ωB97M-V//ωB97X-D3(BJ) predicts that the gas-phase dissociation SnHMe2⁻ → SnHMe⁻ + CH3 (remark: not checked against measurements) has a dissociation energy at 0 K of 2.42 eV.
r2SCAN ΔSCF gives a Zn atom (neighbours O at 2.05, 2.06, 2.09 and 2.12 Å; H at 1.64 Å; nearest metal Ga at 2.81 Å; 1.64 Å from the defect) at interstitial H (charge -1; as H on metal; nearest metals Zn at 1.6 Å, Zn at 1.8 Å, Ga at 2.8 Å, Ga at 2.9 Å and Ga at 3.1 Å) in amorphous gallium zinc oxide with an atomic Ga:Zn ratio of 1:2 (remark: not checked against measurements; a learned potential made the glass; usually not the lowest form at this charge; without the cell's charged background, about 0.2 eV higher per unit of positive charge) a Zn 2p XPS binding energy shift vs. the mean over Zn atoms in the defect-free film of -0.28 eV.
HSE06-D3(BJ)//r2SCAN+rVV10 predicts that the etch step (*Si)3SiBr + Br(g) → (*Si)2SiBr2 + *Si• (Br• breaking the Si-Si back bond) on Si(111) covered by 1 ML H (one per top Si atom) (in-plane supercell area: 1.15 nm2) (remark: this method missed its lab check on barriers; a barrierless path may exist; its electronic state is in doubt; semilocal DFT tends to lower or remove radicals' barriers; the etchant has already bound at the start; the saddle may be that of another motion; without the halogen atom's spin-orbit coupling) has a transition-state energy relative to the separated reactants of -0.24 eV.
DFT (PBEsol) gives Sn-substituted rutile TiO<sub>2</sub> (2 Sn_Ti per 8-f.u. cell) (one quasi-random cell, stress-free, space group P1, the ideal rutile cell's axes a ≤ b, single domain at 0 K and fixed strain) (remark: the same calculation in r2SCAN+rVV10 missed its lab check; functionals disagree on how polar it is; the cell is polar, so this may be a frozen ferroelectric's response; undoped rutile TiO2 comes out much too soft) an avg. static dielectric constant κ of 111, a static κ along the a axis of 124, a b-axis static k value of 141 and a static dielectric tensor component ε<sub>cc</sub> of 67.2.
transition-state theory on PBE0-D3(BJ) gives the gas-phase reaction SnH3(OtBu) → SnH3(OH) + Me2C=CH2 (remark: not checked against measurements) a base-10 logarithm of the high-pressure limiting rate constant (in s⁻¹) at 200 °C of -12.1, a base-10 logarithm of the high-pressure limiting rate constant (in s⁻¹) at 300 °C of -7.5 and a base-10 logarithm of the high-pressure limiting rate constant (in s⁻¹) at 400 °C of -4.3.
optB88-vdW//r2SCAN+rVV10 predicts that the reaction [C2H3O2]* + Ru(EtCp)(dmpd) → dmpd* + [C2H3O2]Ru(EtCp)* (Ru(EtCp)(dmpd) = (2,4-dimethylpentadienyl)(ethylcyclopentadienyl)ruthenium) at a full inhibitor layer of acetic acid (bound by AcOH → C2H3O2* + ½ H2; 7.6 per nm²), less one molecule per cell, on Ru(0001) (clean surface) (1.57 nm² periodic slab model) (remark: not checked against measurements; from a constrained structure, not a true saddle) has a transition-state energy relative to the separated reactants of 4.12 eV and an E<sub>a</sub> from the adsorbed state of 4.84 eV.
HISS predicts that a Ti interstitial in monoclinic hafnium dioxide (P2<sub>1</sub>/c, #14) (total magnetic moment 0 μB for q = +4 and 1 μB for q = +3) (remark: the host also self-traps holes; such values missed their lab check) has an E<sub>em</sub> for hole capture at q = +3 (vertical, if radiative) of 0.88 eV and a vertical photoionization energy for hole emission from charge state +4 of 3.87 eV.
r2SCAN+rVV10 gives polar orthorhombic (Pca21) Hf0.5Zr0.5O2 with Ga on 6.25% of the cation sites and compensating vacancies on 1.56% of the O sites ((001) film at -2% biaxial strain, one quasi-random Hf15Zr15Ga2O63 cell, uniform polarization reversal through the tetragonal structure) (remark: this method missed its lab check; real films switch at far lower fields) an intrinsic coercive field for forward switching, from the steepest slope of the energy path of 9.4 MV/cm and an E<sub>c</sub>,int from the path's maximum slope, backward direction of 6.0 MV/cm.
rev-vdW-DF2 predicts that tmeda adsorbed on Al/Ni-terminated NiAl(110) (tmeda: tetramethylethylenediamine) (remark: this method missed its lab check on binding energies) has a ΔG<sub>ads</sub> (harmonic approximation, 200 °C, 10 Pa) of 0.06 eV, a ΔG<sub>ads</sub> (harmonic approximation, 300 °C, 10 Pa) of 0.36 eV and a ΔG<sub>ads</sub> (harmonic approximation, 400 °C, 10 Pa) of 0.65 eV.
DFT-LDA gives polar orthorhombic (Pca21) Hf0.5Zr0.5O2 with Al on 6.25% of the cation sites and compensating vacancies on 1.56% of the O sites (stress-free, one quasi-random Hf15Zr15Al2O63 cell, uniform polarization reversal with oxygen crossing the cation planes, through Pbcm) (remark: the same calculation in r2SCAN+rVV10 missed its lab check; real films switch at far lower fields) an intrinsic coercive field for forward switching, from the steepest slope of the energy path of 18.5 MV/cm and an E<sub>c</sub>,int from the path's maximum slope, backward direction of 16.1 MV/cm.
HSE06 + transition-state theory with r2SCAN prefactors predicts that oxygen vacancy in amorphous In–Ga–Zn–O (In:Ga:Zn = 2:1:3) (independent structural model 2 with 162 atoms) (remark: a learned potential made the glass; not checked against measurements; corrected for the glass's own relaxation) has an E<sub>a</sub>(D) of the defect (q = +2, 100–400 °C) of 0.90 eV and a log10 of the diffusion pre-exponential factor D<sub>0</sub> in cm²/s, charge state +2, 100 to 400 °C of -0.5.
r2SCAN+rVV10 predicts that the reaction Mo(CO)6 → Mo(CO)5* + CO* at a full inhibitor layer of pyrrole (bound by pyrrole → C4H4N* + ½ H2; 4.6 per nm²) on Mo(110) (clean surface) (1.54 nm² periodic slab model) (remark: not checked against measurements; a structure isn't fully relaxed; from a constrained structure, not a true saddle) has a transition-state energy relative to the separated reactants of 3.19 eV, an E<sub>a</sub> from the adsorbed state of 3.78 eV and a transition-state destabilization by the inhibitor (positive if raised), inhibited minus uninhibited surface at their respective best sites of 8.50 eV.